First-principles data

AgBa₂O₄ in I4/mmm, No. 139 | SevenNet-l3i5 (machine-learned potential) | formation enthalpy -1.55 eV atom⁻¹
Sn₂Mn₂InLi in Imma, No. 74 | DFT-HSE06 | formation enthalpy -0.10 eV atom⁻¹
Lu₄Sr₃O₉ in R3, No. 146 | MACE-MPA-0 (machine-learned potential) | formation enthalpy -3.46 eV atom⁻¹
Nb₂TiHfGe₂ in I4mm, No. 107 | r2SCAN+SOC | formation enthalpy -0.63 eV atom⁻¹